At the rev-vdW-DF2 level, the surface step Ru(CH3)* + O* → Ru(CH2)* + OH* on the (0001) face of ruthenium (remark: this method puts whole depositions too far uphill) shows a reaction energy relative to isolated adsorbed species, without coadsorbate interactions of 0.65 eV.